Compound; Symmetry; Case; Theory; Remark; Result
HfZrO4; Pc; Al on Zr's site, polar orthorhombic phase, Hf and Zr in alternate (001) planes, charge -1, atom: O with 1 Zr at 2.02 Å and 2 Hf at 2.02 to 2.12 Å, 2.8 Å from the defect; PBEsol ΔSCF on r2SCAN geometries; such values missed their lab check; "O 1s BE shift referenced to the same crystallographic site in the pristine host -0.63 eV; ΔE_B(O 1s) relative to the perfect-crystal O site average -0.41 eV"
low-density non-crystalline InGaZnO4 (mass density 4.75 g/cm³); -; "O atom (neighbours Zn at 1.94 Å (which has 4 O), In at 2.04 Å (5 O), In at 2.20 Å (3 O); 3.68 Å from the defect) at an O vacancy holding one H (charge -1; as H on metal; the missing O was bonded to 2 In and 1 Ga; nearest metals Ga at 1.7 Å, In at 1.9 Å, Ga at 3.3 Å, Zn at 3.6 Å and In at 3.7 Å)"; r2SCAN ΔSCF; "not checked against measurements; a learned potential made the glass; it may ionize in a larger cell; metals trap two of the electrons, and in HSE06 such forms are almost never as stable as charge +1; without the cell's charged background, about 0.2 eV higher per unit of positive charge"; XPS chemical shift ΔE_b of the O 1s level relative to its mean in the defect-free film -1.35 eV
amorphous In-Ga-Zn oxide (In:Ga:Zn = 2:2:1); -; "O atom (of a hydroxyl; neighbours Ga at 2.07 Å (which has 5 O), In at 2.27 Å (5 O), In at 2.35 Å (6 O); H at 0.969 Å; 0.97 Å from the defect) at interstitial H (charge -1; as a hydroxyl; nearest metals Ga at 2.4 Å, In at 2.6 Å, In at 2.7 Å, In at 3.2 Å and In at 3.2 Å)"; r2SCAN ΔSCF; "a learned potential made the glass; metals trap two of the electrons, and in HSE06 such forms are almost never as stable as charge +1; includes a lasting rearrangement of the glass; without the cell's charged background, about 0.2 eV higher per unit of positive charge"; XPS chemical shift ΔE_b of the O 1s level relative to its mean in the defect-free film 0.89 eV
amorphous multicomponent oxide with In, Ga and Zn cations in a mole ratio of 1:3:2; -; "O atom (neighbours Zn at 1.87 Å (which has 4 O), Zn at 1.97 Å (4 O), In at 2.03 Å (5 O); 3.18 Å from the defect) at an O vacancy (charge +2; the missing O was bonded to 2 In and 2 Zn; nearest metals In at 2.0 Å, In at 2.2 Å, Zn at 2.7 Å, Zn at 3.2 Å and Zn at 3.7 Å)"; r2SCAN ΔSCF; "not checked against measurements; a learned potential made the glass; without the cell's charged background, about 0.2 eV higher per unit of positive charge"; XPS chemical shift ΔE_b of the O 1s level relative to its mean in the defect-free film -0.66 eV
alpha-quartz SiO2; -; interstitial hydrogen atom (H_i), charge -1, atom: O with 2 Si at 1.58 to 1.75 Å, 3.3 Å from the defect; r2SCAN ΔSCF; such values missed their lab check; "change in oxygen 1s binding energy from its perfect-crystal value -2.47 eV; initial-state term of ΔE_B(O 1s) (defective minus perfect crystal) -2.27 eV; screening contribution to the O 1s binding-energy shift with respect to the pristine crystal -0.20 eV"
Ge(110) with an overlayer of GeO2; -; "O atom (bonded to 2 Ge at 1.75 Å with an angle of 120°; 5.1 Å into the amorphous GeO2 from the interface) in a stack"; r2SCAN ΔSCF on HSE06 geometries; "atoms' shifts narrowly missed their lab check; one small model of the interface"; oxygen 1s binding energy minus its average over the interior of the amorphous GeO2 layer -0.10 eV
wurtzite ZnO; P63mc; Cu on Zn's site next to In on Zn's site, charge 0, atom: O with 3 Zn at 1.99 to 2.03 Å and 1 In at 2.07 Å, 2.1 Å from the defect; PBEsol ΔSCF on r2SCAN geometries; such values missed their lab check; change in oxygen 1s binding energy from its perfect-crystal value 0.25 eV
Si(001) with an overlayer of HfO2; -; "O atom (bonded to 2 Si at 1.68 to 1.69 Å and 1 Hf at 2.81 Å; 0.3 Å into the amorphous HfO2 from the interface) in a stack"; HSE06 ΔSCF; "atoms' shifts narrowly missed their lab check; one small model of the interface"; oxygen 1s binding energy minus its average over the interior of the amorphous HfO2 layer 1.31 eV
NH2/H-terminated Si(100)-(2×1) (one of each per dimer, all NH2 on the same side of the dimer row); -; "O atom (in Cl2MoO; bonded to Mo) of reacted MoO2Cl2 (split into Cl2MoO (on N) and O (on Si)), coverage 0.85 per nm²"; HSE06 ΔSCF on r2SCAN+rVV10 geometries; "not checked against measurements; other products may be lower"; O 1s BE shift (reference: O attached to Mo in MoO2Cl2 vapor) -3.76 eV
clean (110) surface of RuAl; -; O atom (bonded to H, and to Al and 2 Ru of the surface) of intact adsorbed OH, coverage 1.00 per nm²; RPBE ΔSCF on r2SCAN+rVV10 geometries; not checked against measurements; XPS chemical shift of O 1s vs. O bonded to 2 H in H2O(g) (adsorbate-free surface work function added) -3.20 eV
clean Al(111); -; O atom (bonded to 2 H, and to Al of the surface) of intact adsorbed H2O, coverage 0.91 per nm²; PBEsol ΔSCF on r2SCAN+rVV10 geometries; not checked against measurements; XPS chemical shift of O 1s vs. O bonded to 2 H in H2O(g) (adsorbate-free surface work function added) -1.67 eV
Si(001) with an overlayer of SiO2; -; "O atom (bonded to 1 B at 1.37 Å and 1 Si at 1.61 Å with an angle of 129°; bonded to the added B; 4.2 Å into the amorphous SiO2 from the interface) at a Si dangling bond (backed by three O) with B in place of the Si (charge 0; 3.3 Å into the amorphous SiO2 from the interface) in a stack"; r2SCAN ΔSCF on HSE06 geometries; "atoms' shifts narrowly missed their lab check; one small model of the interface"; ΔE_B(O 1s) relative to the same atom in the defect-free system 0.25 eV
sinoite (Si2N2O); -; complex of an oxygen antisite on the nitrogen site and a vacant nitrogen site (ON–VN), charge -2, atom: O with 2 Si at 1.64 to 1.71 Å, part of the defect; PBEsol ΔSCF on r2SCAN geometries; such values missed their lab check; change in oxygen 1s binding energy from its perfect-crystal value -2.87 eV
clean Ir(111); -; O atom (bonded to H and C, and to Ir of the surface) of intact adsorbed MeOH, coverage 0.98 per nm²; r2SCAN ΔSCF on r2SCAN+rVV10 geometries; not checked against measurements; "core-level O 1s binding-energy shift (relative to O bonded to H and C in gaseous MeOH, after adding the adsorbate-free surface's work function) -0.61 eV; initial-state part of the O 1s shift (relative to O bonded to H and C in gaseous MeOH, after adding the adsorbate-free surface's work function) 2.92 eV; final-state (screening) part of the O 1s shift (relative to O bonded to H and C in gaseous MeOH, after adding the adsorbate-free surface's work function) -3.53 eV"
amorphous multicomponent oxide with In, Ga and Zn cations in a mole ratio of 4:1:1; -; O atom (neighbours Ga at 1.85 Å (which has 5 O), In at 2.05 Å (5 O), In at 2.05 Å (4 O)), defect-free, quenched sample 2; LAK ΔSCF on r2SCAN geometries; "not checked against measurements; a learned potential made the glass"; XPS chemical shift ΔE_b of the O 1s level relative to its mean in the defect-free film 0.32 eV
bixbyite In2O3; Ia-3; complex of a gallium substitutional on indium and a vacant indium site (GaIn–VIn), charge -3, on the In site with 6 O at 2.18 Å and the In site with 6 O at 2.13 to 2.23 Å, atom: O with 1 Ga at 1.87 Å and 2 In at 2.12 to 2.15 Å, 1.9 Å from the defect; PBEsol ΔSCF on r2SCAN geometries; such values missed their lab check; change in oxygen 1s binding energy from its perfect-crystal value -1.61 eV
β-Si3N4(0001) with 6.0 NH2 and 6.0 NH per nm²; -; "O atom (bonded to C and Hf; accepting an H bond from N; one of 4 alike) of intact adsorbed Hf(OiPr)4, coverage 0.67 per nm²"; HSE06 ΔSCF on r2SCAN+rVV10 geometries; not checked against measurements; core-level O 1s binding-energy shift (relative to O bonded to C and Hf in gaseous Hf(OiPr)4) -1.47 eV
amorphous In-Zn oxide (In:Zn = 1:5); -; "O atom (of a hydroxyl; neighbours Zn at 1.96 Å (which has 4 O), Zn at 1.97 Å (4 O); H at 0.967 Å; 0.97 Å from the defect) at interstitial H (charge -1; as a hydroxyl; nearest metals Zn at 2.4 Å, Zn at 2.4 Å, Zn at 2.6 Å, Zn at 2.8 Å and Zn at 2.9 Å)"; HSE06 ΔSCF on r2SCAN geometries; "a learned potential made the glass; it may ionize in a larger cell; metals trap two of the electrons, and in HSE06 such forms are almost never as stable as charge +1; includes a lasting rearrangement of the glass; without the cell's charged background, about 0.2 eV higher per unit of positive charge"; XPS chemical shift ΔE_b of the O 1s level relative to its mean in the defect-free film 1.34 eV
amorphous SiO2 between Mo(110) electrodes with 1.8 more O per nm²; -; "O atom (bonded to 2 Si at 1.62 to 1.66 Å with an angle of 123°; 3.6 Å into the amorphous SiO2 from the electrode's outer plane) in a stack"; r2SCAN ΔSCF; "atoms' shifts narrowly missed their lab check; one small model of the interface; the stack has a lower, rebuilt form; the shift's zero is unsure by a few tenths of an eV"; O 1s XPS chemical shift referenced to the average binding energy of amorphous SiO2 sites 3 to 5.5 Å from the metal -0.46 eV
amorphous In-Ga-Zn oxide (In:Ga:Zn = 1:3:6); -; "O atom (neighbours Zn at 1.90 Å (which has 3 O), Ga at 1.93 Å (4 O), Zn at 1.95 Å (4 O), Zn at 2.21 Å (4 O); 2.63 Å from the defect) at an O vacancy holding one H (charge +1; as H on metal; the missing O was bonded to 1 Ga and 3 Zn; nearest metals Ga at 1.7 Å, Zn at 2.1 Å, Zn at 2.4 Å, Zn at 2.8 Å and Zn at 3.3 Å)"; LAK ΔSCF on r2SCAN geometries; "not checked against measurements; a learned potential made the glass; without the cell's charged background, about 0.2 eV higher per unit of positive charge"; XPS chemical shift ΔE_b of the O 1s level relative to its mean in the defect-free film 0.25 eV
clean Ru(0001); -; O atom (bonded to H and C, and to Ru of the surface) of intact adsorbed BuOH, coverage 0.99 per nm²; RPBE ΔSCF on r2SCAN+rVV10 geometries; not checked against measurements; core-level O 1s binding-energy shift (relative to O bonded to H and C in gaseous BuOH, after adding the adsorbate-free surface's work function) -0.82 eV
zinc blende SiGe; -; complex of a phosphorus substitutional on germanium and an interstitial oxygen atom (P_Ge–O_i), an ordered alloy, charge -1, atom: O with 2 Si at 1.72 to 1.73 Å, part of the defect; r2SCAN ΔSCF; "such values missed their lab check; one k-point can split like atoms by about 0.3 eV"; "O 1s XPS chemical shift vs. interstitial O (q = 0) -0.86 eV; O 1s BE shift due to initial-state effects, relative to the O_i defect at q = 0 -0.57 eV; final-state component of the O 1s CLS (vs. O_i with q = 0) -0.29 eV"
hydroxylated α-Al2O3(0001) slab carrying 15.3 bridging OH groups per square nanometer of surface; -; "O atom (in C3H9HfO3; bonded to C and Hf; accepting an H bond from O; one of 3 alike) of the adsorbed product of the step O-H* + Hf(OMe)4 → O-Hf(OMe)3* + MeOH, coverage 0.73 per nm²"; PBEsol ΔSCF on r2SCAN+rVV10 geometries; "not checked against measurements; the product may have lower forms"; O 1s CLS vs. the central O of C–O–Hf in gaseous Hf(OMe)4 -1.78 eV
amorphous In-Zn mixed oxide with a molar In-to-Zn ratio of 5:1; -; "O atom (neighbours In at 2.09 Å (which has 6 O), In at 2.11 Å (6 O), In at 2.19 Å (5 O); 3.45 Å from the defect) at an O vacancy (charge 0; the missing O was bonded to 4 In; nearest metals In at 2.1 Å, In at 2.2 Å, In at 2.6 Å, In at 2.7 Å and Zn at 3.3 Å)"; HSE06 ΔSCF on r2SCAN geometries; "not checked against measurements; a learned potential made the glass; the structure isn't a minimum in HSE06"; XPS chemical shift ΔE_b of the O 1s level relative to its mean in the defect-free film -0.99 eV
a-Al2O3/a-InGaZn4O7 stack; -; "O atom (bonded to 3 Al at 1.77 to 1.94 Å; 4.7 Å from the defect's centre; 3.6 Å into the amorphous Al2O3 from the interface) at an O vacancy with added 2 H (charge +4; 0.1 Å into the amorphous InGaZn4O7 from the interface) in a stack"; PBEsol ΔSCF on HSE06 geometries; "atoms' shifts narrowly missed their lab check; one small model of the interface; includes a wider rearrangement of the stack; the passivant doesn't stay bonded at the defect; includes this model's interface dipole"; "O 1s binding energy shift relative to the average inside the defect-free amorphous InGaZn4O7 1.26 eV; initial-state term of the O 1s XPS chemical shift, measured from the mean peak position within the amorphous InGaZn4O7 layer of the model without the defect -0.06 eV; final-state shift ΔE_FS(O 1s) vs. the mean line inside a-InGaZn4O7 without the defect 1.32 eV"
a-SiO2/a-InGaZnO4 stack; -; "O atom (bonded to 3 Si at 1.76 to 1.81 Å; 4.7 Å from the defect's centre; 5.7 Å into the amorphous SiO2 from the interface) at an O vacancy (charge +2; 3.0 Å into the amorphous SiO2 from the interface) in a stack"; PBEsol ΔSCF on HSE06 geometries; "atoms' shifts narrowly missed their lab check; one small model of the interface; includes a wider rearrangement of the stack; atoms move off their sites; not converged with the cell's size"; "ΔE_B(O 1s) relative to the same atom in the defect-free system 2.87 eV; O 1s chemical shift due to initial-state effects, relative to the same atom in the defect-free system 3.20 eV"
amorphous In-Zn mixed oxide with a molar In-to-Zn ratio of 1:1; -; "O atom (neighbours Zn at 2.05 Å (which has 4 O), In at 2.13 Å (5 O), In at 2.13 Å (5 O), In at 2.14 Å (6 O); 2.67 Å from the defect) at an O vacancy (charge 0; the missing O was bonded to 3 In and 1 Zn; nearest metals Zn at 1.9 Å, In at 2.1 Å, In at 2.2 Å, In at 2.7 Å and Zn at 3.3 Å)"; r2SCAN ΔSCF; "not checked against measurements; a learned potential made the glass; the structure isn't a minimum in HSE06; it may ionize in a larger cell"; XPS chemical shift ΔE_b of the O 1s level relative to its mean in the defect-free film 0.00 eV
amorphous multicomponent oxide with In, Ga and Zn cations in a mole ratio of 10:1:1; -; O atom (neighbours In at 2.04 Å (which has 5 O), In at 2.08 Å (6 O), In at 2.09 Å (5 O)), defect-free, quenched sample 4; LAK ΔSCF on r2SCAN geometries; "not checked against measurements; a learned potential made the glass"; XPS chemical shift ΔE_b of the O 1s level relative to its mean in the defect-free film -0.27 eV
(010)-oriented monoclinic HfO2 between two (001)-oriented TiN electrodes; -; "O atom (bonded to 3 Hf at 2.08 to 2.12 Å; 3.1 Å from the defect's centre; 4.3 Å into the monoclinic HfO2(010) from the electrode's outer plane) at N on O's site (4.3 Å into the monoclinic HfO2(010) from the electrode's outer plane) in a stack"; LAK ΔSCF on r2SCAN geometries; "atoms' shifts narrowly missed their lab check; one small model of the interface; the stack has a lower, rebuilt form; includes a wider rearrangement of the stack; the shift's zero is unsure by a few tenths of an eV"; O 1s binding energy minus its mean over atoms 3 to 5.5 Å from the metal in monoclinic HfO2(010) without the defect 0.44 eV
amorphous multicomponent oxide with In, Ga and Zn cations in a mole ratio of 2:1:1; -; "O atom (neighbours Ga at 1.83 Å (which has 4 O), Zn at 1.94 Å (4 O), In at 2.10 Å (5 O); 3.05 Å from the defect) at an O vacancy (charge +2; the missing O was bonded to 1 In, 2 Ga and 1 Zn; nearest metals Ga at 2.1 Å, Ga at 2.2 Å, In at 2.7 Å, Ga at 3.0 Å and Zn at 3.1 Å)"; HSE06 ΔSCF on r2SCAN geometries; "not checked against measurements; a learned potential made the glass; includes a lasting rearrangement of the glass; without the cell's charged background, about 0.2 eV higher per unit of positive charge"; XPS chemical shift ΔE_b of the O 1s level relative to its mean in the defect-free film 0.34 eV
amorphous In-Zn mixed oxide with a molar In-to-Zn ratio of 1:2; -; "O atom (neighbours Zn at 2.09 Å (which has 4 O), In at 2.12 Å (5 O), Zn at 2.12 Å (4 O), In at 2.14 Å (6 O); 2.45 Å from the defect) at an O vacancy holding one H (charge +1; as H on metal; the missing O was bonded to 1 In and 2 Zn; nearest metals Zn at 1.9 Å, In at 2.0 Å, Zn at 2.0 Å, In at 3.2 Å and Zn at 3.3 Å)"; LAK ΔSCF on r2SCAN geometries; "not checked against measurements; a learned potential made the glass; without the cell's charged background, about 0.2 eV higher per unit of positive charge"; XPS chemical shift ΔE_b of the O 1s level relative to its mean in the defect-free film 0.25 eV
clean (110) surface of NiAl; -; O atom (bonded to C, and to 2 Al of the surface) of intact adsorbed HCHO, coverage 1.08 per nm²; RPBE ΔSCF on r2SCAN+rVV10 geometries; not checked against measurements; O 1s core-level shift (CLS) from O bound to C in gas-phase HCHO after conversion to the vacuum scale by adding the adsorbate-free surface's work function -3.63 eV